Simulation summary

LaScAl2 in Fm-3m was studied in optB88-vdW, where its average DOS within approximately ±0.4 eV of the Fermi level equals 0.554 states/eV per atom.

Within LDA, a neutral missing magnesium atom (site 1 of 3) in Mg6CrMnO8 in P4/mmm (cell size N_atoms = 32) is found to have an average DOS within approximately ±0.4 eV of the Fermi level of 0.073 states/eV per atom, a spin polarisation near the Fermi level of 99.94 %, a net magnetic moment of the simulation cell (spin only) of 16 μB and a largest on-site spin moment of 4.492 μB.

Within HSE06, Sc4AsSb2Bi in P2/m is found to have an average DOS within approximately ±0.4 eV of the Fermi level of 0.122 states/eV per atom.

Within LDA, UGeTe in I4/mmm is found to have an average DOS within approximately ±0.4 eV of the Fermi level of 2.160 states/eV per atom, a spin polarisation near the Fermi level of 69.85 % and a largest on-site spin moment of 1.576 μB. As measured, it has an ordered moment of 1.5 μB (UGeTe type, for U).

VCrPd6 in P4/mmm was studied in r2SCAN, where its average DOS within approximately ±0.4 eV of the Fermi level equals 0.977 states/eV per atom, its spin polarisation near the Fermi level equals 51.28 % and its largest on-site spin moment equals 3.504 μB.

Sb substituting for Sn (6-fold site) in CuMn2Sn2 in P2/c (1 in 12) was studied in PBEsol, where its average DOS within approximately ±0.4 eV of the Fermi level equals 0.612 states/eV per atom, its spin polarisation near the Fermi level equals -5.69 %, its net magnetic moment of the simulation cell (spin only) equals 26.1 μB and its largest on-site spin moment equals 2.519 μB.

Within PBEsol, SrAg5 in F-43m is found to have an average DOS within approximately ±0.4 eV of the Fermi level of 0.425 states/eV per atom.

Within HSE06, P substituting for Se in Ni3Bi2Se2 in I213 (1 in 8) is found to have an average DOS within approximately ±0.4 eV of the Fermi level of 0.239 states/eV per atom.

Within HSE06, a lead atom occupying a gallium lattice site (next to 3 Pd, 2 Pt and 6 Ti) in Ti2PtPdGa2 in P-6m2 (site fraction 1/12) is found to have an average DOS within approximately ±0.4 eV of the Fermi level of 0.468 states/eV per atom.

Ta2WPt in Ama2 was studied in r2SCAN, where its average DOS within approximately ±0.4 eV of the Fermi level equals 0.907 states/eV per atom and its energy of mixing ΔE_mix (reference states: W3Pt and Ta3Pt, both in space group Pm-3n) equals -12.33 meV per atom.

Within HSE06, As substituting for Si (next to 3 Co and 1 Ni) in TaCoNiSi3 in R3m (1 in 12) is found to have an average DOS within approximately ±0.4 eV of the Fermi level of 0.267 states/eV per atom.

Within rev-vdW-DF2, a silver atom occupying a zinc lattice site (site 2 of 3) in Ba2Au3Zn4Sn in C222 (site fraction 1/12) is found to have an average DOS within approximately ±0.4 eV of the Fermi level of 0.491 states/eV per atom.

Within HSE06, an arsenic atom occupying an antimony lattice site (next to 4 Ca and 8 Sb) in calcium diantimonide (CaSb2) in Fddd (site fraction 1/16) (remark: doubtful: the cells may differ in a second way, such as a distortion that only some of them made, so their differences needn't come from the stated change) is found to have an average DOS within approximately ±0.4 eV of the Fermi level of 0.207 states/eV per atom.

Within r2SCAN+D3(BJ), Pt5SSe5Te4 in P3m1 is found to have an average DOS within approximately ±0.4 eV of the Fermi level of 0.300 states/eV per atom.

A neutral interstitial oxygen atom in Rh3PtGa2 in P2/m (cell size N_atoms = 24) was studied in SG4, where its average DOS within approximately ±0.4 eV of the Fermi level equals 0.682 states/eV per atom.

Within LDA, SnGe2Si4 in P1 is found to have an average DOS within approximately ±0.4 eV of the Fermi level of 0.100 states/eV per atom.